Calculations on BaRbAsS₄ (space group P2₁/m, No. 11) with DFT-HSE06 yield a calculated Eg (direct) of 2.92 eV and a calculated electronic band gap Eg with SOC included of 2.92 eV.
Calculations on K₂Rb₃CsSb₂ (space group P3m1, No. 156) with r²SCAN+rVV10 yield an effective mass of holes in the a–b plane of 2.8 m₀ and an effective hole mass along the crystallographic c axis of 3.4 m₀.
Calculations on C28H26N4NiO10 (space group P-1) with r²SCAN+rVV10 yield a C 2p orbital occupancy per atom of 2.6, an occupied C 2p band centre relative to the VBM of -5.51 eV, an O 2p orbital occupancy per atom of 4.7 and an occupied O 2p band centre relative to the VBM of -4.07 eV.
Calculations on PtPd₅Sr₄P₆ (space group Immm, No. 71) with DFT-r2SCAN yield an unscreened intraband plasma energy of 3.03 eV, a lowest principal unscreened plasma frequency of 1.92 eV, a lowest plasmon frequency of 14.56 eV, a total solar absorptance of an opaque surface of 55 %, a visible light transmittance of a 10 nm film of 42 % and a width of the photon-energy range with hyperbolic dispersion of 0.00 eV.
With DFT-r2SCAN, we obtain for Fe3Pt4Zn (space group Pmmm) a magnetic moment of 0.00 μB/atom.
Calculations on Ba3SrCa2W2O12 (space group P1) with r²SCAN shifted to the HSE06 gap yield a n∞ of 2.04, a high-frequency dielectric constant ε∞ of 4.16, a refractive index at a wavelength of 589 nm of 2.09, a double refraction at long wavelengths of 0.009, a birefringence Δn at 589 nm of 0.009 and an Abbe number Vd of 28.
Calculations on Mg2PdAgAu4 (space group P4/mmm) with DFT-r2SCAN yield an imaginary dielectric function ε2 (interband only) at 0.5 eV of 53, an imaginary dielectric function ε2 (interband only) at 0.75 eV of 26, an imaginary dielectric function ε2 (interband only) at 1 eV of 19, an imaginary dielectric function ε2 (interband only) at 1.25 eV of 12, an imaginary dielectric function ε2 (interband only) at 1.5 eV of 9.1 and an imaginary dielectric function ε2 (interband only) at 2 eV of 8.0.
With r²SCAN+rVV10, we obtain for Sr₄SeS₃ (space group C2/m, No. 12) a first-order pressure coefficient of the electronic gap of -41.4 meV/GPa, a calculated band gap volume deformation potential of 2.16 eV, a calculated V(∂Eg^dir/∂V) of 1.65 eV and a B of 52.2 GPa.
Calculations on Ag₃In₂P₃O₁₂ (space group C2/c, No. 15) with DFT-r2SCAN yield a K/G of 2.66, a speed of sound (longitudinal) of 5.13 km s⁻¹, a transverse sound velocity of 2.57 km s⁻¹, a mean sound velocity vm of 2.88 km s⁻¹, a θD of 371 K and a glass limit of κ_lat of 1.1 W/m·K.
With DFT-r2SCAN, we obtain for BeMgO₂ (space group Pna2₁, No. 33) a bulk modulus K of 167 GPa.
Calculations on silver astatide (AgAt) (space group F-43m, No. 216) with r²SCAN+rVV10 yield an elastic shear modulus of 3.6 GPa, an E of 10.5 GPa, a ν of 0.44, a theoretical density of 7.03 g cm⁻³, a B of 30.1 GPa and a universal anisotropic index of 2.2.
Calculations on Cs2FeGaS4 (space group C2) with r²SCAN+rVV10 yield a heat of formation of -1.13 eV atom⁻¹.